DFT results

When Tl2CuTaSe4 (Fddd) is calculated with r2SCAN+rVV10, the enthalpy of formation is -0.62 eV per atom.